Computed values

HISS gives F on O's site in amorphous InGaZnO4 of low density (5.53 g/cm³) (remark: a learned potential made the glass; not checked against measurements; some of its traps are shallow in r2SCAN, and may ionise in a larger cell) a site-to-site variation (standard deviation) of the +1/-1 defect level of 0.29 eV.